| Formula | Space group | Method | Result |
|---|---|---|---|
| triclinic Pr2SiO4(CN2) | P-1, triclinic | DFT (r2SCAN) | average atomic basin volume of praseodymium from Bader analysis 17.1 Å3; average atomic basin volume of silicon from Bader analysis 2.8 Å3; average atomic basin volume of carbon from Bader analysis 6.3 Å3; average atomic basin volume of oxygen from Bader analysis 15.0 Å3; average atomic basin volume of nitrogen from Bader analysis 16.5 Å3 |
| Pd3Se4 | Fd-3m | DFT (r2SCAN) | average atomic basin volume of palladium from Bader analysis 18.0 Å3; average atomic basin volume of selenium from Bader analysis 23.2 Å3 |
| orthorhombic AgZn2Ga | Imm2, orthorhombic | DFT (r2SCAN) | average atomic basin volume of silver from Bader analysis 17.6 Å3; average atomic basin volume of zinc from Bader analysis 14.5 Å3; average atomic basin volume of gallium from Bader analysis 16.1 Å3 |
| orthorhombic CaLaGa4 | Immm, orthorhombic | DFT (r2SCAN) | average atomic basin volume of calcium from Bader analysis 15.5 Å3; average atomic basin volume of lanthanum from Bader analysis 24.0 Å3; average atomic basin volume of gallium from Bader analysis 25.4 Å3 |
| hexagonal La3AgGeSe7 | P63, hexagonal | r2SCAN+rVV10 | average atomic basin volume of silver from Bader analysis 19.5 Å3; average atomic basin volume of lanthanum from Bader analysis 21.7 Å3; average atomic basin volume of germanium from Bader analysis 14.5 Å3; average atomic basin volume of selenium from Bader analysis 30.3 Å3 |
| tetragonal AgZn2GaO4 | I-42m, tetragonal | DFT (r2SCAN) | average atomic basin volume of silver from Bader analysis 18.8 Å3; average atomic basin volume of zinc from Bader analysis 10.6 Å3; average atomic basin volume of gallium from Bader analysis 8.7 Å3; average atomic basin volume of oxygen from Bader analysis 13.0 Å3 |
| cubic TiMnRhSi | F-43m, cubic | DFT (r2SCAN) | average atomic basin volume of titanium from Bader analysis 8.7 Å3; average atomic basin volume of manganese from Bader analysis 11.9 Å3; average atomic basin volume of rhodium from Bader analysis 17.0 Å3; average atomic basin volume of silicon from Bader analysis 12.7 Å3 |
| Na2NiPtO4 | P2/m | r2SCAN+U | average atomic basin volume of sodium from Bader analysis 7.5 Å3; average atomic basin volume of nickel from Bader analysis 9.2 Å3; average atomic basin volume of platinum from Bader analysis 12.9 Å3; average atomic basin volume of oxygen from Bader analysis 12.2 Å3 |